Calculated properties

r2SCAN predicts that AlBTa (Cmcm, orthorhombic) has an electron-phonon coupling constant λ of 0.404 and an electrons' mean free path at 300 K of 8.852 nm.
r2SCAN predicts that AgCuY (Cmcm, orthorhombic) has an electron-phonon coupling constant λ of 0.359 and an electrons' mean free path at 300 K of 7.591 nm.
r2SCAN predicts that YScRhNi (F-43m) has an electron-phonon coupling constant λ of 0.230 and an electrons' mean free path at 300 K of 11.94 nm.
r2SCAN predicts that NbSi6TaTi (P2, monoclinic) has an electron-phonon coupling constant λ of 0.291 and an electrons' mean free path at 300 K of 16.94 nm.
r2SCAN gives Nb2C (Pnnm) an electron-phonon coupling constant λ of 0.299 and an electrons' mean free path at 300 K of 8.055 nm.
r2SCAN predicts that MoPt2Ta (Pmmm, orthorhombic) has an electron-phonon coupling constant λ of 0.627 and an electrons' mean free path at 300 K of 5.612 nm.
PBEsol predicts that HfNbSi (Ima2, orthorhombic) (with the lattice vectors of HfWSi) has an electron-phonon coupling constant λ of 0.351 and an electrons' mean free path at 300 K of 6.122 nm.
r2SCAN gives Co2MoTaTi2 (Fmm2, orthorhombic) an electron-phonon coupling constant λ of 0.702 and an electrons' mean free path at 300 K of 1.685 nm.